DFT results

crystal & space group & method & calculated bandgap energy [eV] \\
\hline
AgBi2S3Cl & P21/m & GGA-PBE & 0.7 \\
monoclinic K1 Sr1 Te3 U1 & C2/m & GGA-PBE & 0.0 \\
monoclinic B2 F1 Na1 O4 Zn1 & P21 & HSE & 5.7 \\
ZrFeH6 & F-43m & r²SCAN & 2.1 \\